1. Co4CuTa2Ti3 (#99): MACE-MPA-0 (machine-learned potential) (remark: doubtful: it relaxed to a cell whose proportions differ from the given one's by over 8%) shear modulus (Hill average) 43.84 GPa, Young's modulus (Hill average) 121.1 GPa, elastic constant C11 202.7 GPa, elastic constant C12 135.2 GPa, elastic constant C13 161.9 GPa, elastic constant C33 232.8 GPa
2. InTe (P63/mmc): DFT (LDA) shear modulus (Hill average) 13.33 GPa, Young's modulus (Hill average) 33.82 GPa, elastic constant C11 57.49 GPa, elastic constant C12 18.44 GPa, elastic constant C13 11.16 GPa, elastic constant C33 33.13 GPa
3. F6Li2Sn (#162): PBE+D3(BJ) shear modulus (Hill average) 38.93 GPa, Young's modulus (Hill average) 96.82 GPa, elastic constant C11 103.3 GPa, elastic constant C12 30.59 GPa, elastic constant C13 45.70 GPa
4. AgGaO2 (R-3m), on the lattice of AgInO2: optB88-vdW shear modulus (Hill average) 15.56 GPa, Young's modulus (Hill average) 41.93 GPa, elastic constant C11 56.76 GPa, elastic constant C12 42.22 GPa, elastic constant C13 11.54 GPa, elastic constant C33 196.0 GPa
5. BiSbSeTe2 (P2/m): MACE-MPA-0+D3(BJ) (machine-learned potential) shear modulus (Hill average) 17.96 GPa, Young's modulus (Hill average) 45.84 GPa, highest zone-centre vibration of the computed cell 173.5 cm⁻¹, energy relative to the P21/m order -1.202 meV/atom
6. GaInPSb (#160), under an applied pressure of 3 GPa: DFT (r2SCAN) shear modulus (Hill average) 34.34 GPa, Young's modulus (Hill average) 89.22 GPa, elastic constant C11 128.9 GPa, elastic constant C12 49.01 GPa, elastic constant C13 41.69 GPa
7. CrMoO6 (#6): PBE+D3(BJ) shear modulus (Hill average) 9.27 GPa, Young's modulus (Hill average) 24.44 GPa, Poisson's ratio (Hill average) 0.318
8. rutile O2Ti: DFT (r2SCAN) shear modulus (Hill average) 118.8 GPa, Young's modulus (Hill average) 304.9 GPa, elastic constant C11 290.5 GPa, elastic constant C12 199.6 GPa, elastic constant C13 164.5 GPa [experimental value: shear modulus 108.1 GPa (rutile, isotropic polycrystalline average), Young's modulus 290 GPa (rutile), C11 273 GPa (rutile, single crystal, 293 K), C12 176.6 GPa (rutile), C13 149.6 GPa (rutile, single crystal, 298 K, adiabatic)]